Calculated properties

| crystal | space group | functional | V/N [A^3/atom] |
|---|---|---|---|
| TaNb3AsBi3 | Pmm2 | DFT-HSE06 | 21.2 |